Simulation summary

| Compound | Space group | Case | Method | Remark | Result |
|---|---|---|---|---|---|
| polar orthorhombic HfO2 | Pca21, #29 | substitutional tungsten impurity at the hafnium site, charge 0, spin 1, about C1 symmetry, nucleus: O with 1 W at 2.09 Å and 3 Hf at 2.13 to 2.25 Å, 2.09 Å from the atom with the most spin | PBEsol on HSE06 geometries | the electron may be partly the host's own | isotropic ¹⁷O HFCC 1.32 MHz; A_dip(¹⁷O) (A∥ = A_iso + 2A_dip) 2.46 MHz; oxygen-17 quadrupole coupling constant (QCC) -2.62 MHz; Voronoi spin population of the atom 0.065 electrons |
| theta-Al2O3 | - | substitutional gallium impurity at the aluminum site neighboring a substitutional magnesium impurity at the aluminum site, charge +1, spin 1, on the Al site with 4 O at a mean 1.77 Å and the Al site with 6 O at a mean 1.93 Å, about C1 symmetry, nucleus: O with 2 Al at 1.83 to 1.97 Å and 1 Mg at 2.10 Å, 3.18 Å from the atom with the most spin | HSE06 | - | isotropic ¹⁷O HFCC -25.2 MHz; A_dip(¹⁷O) (A∥ = A_iso + 2A_dip) -60.8 MHz; oxygen-17 quadrupole coupling constant (QCC) -13.8 MHz; electric field gradient asymmetry parameter 0.31; Voronoi spin population of the atom 0.803 electrons; Ns↑ − Ns↓ in the atom's PAW sphere 0.012 electrons |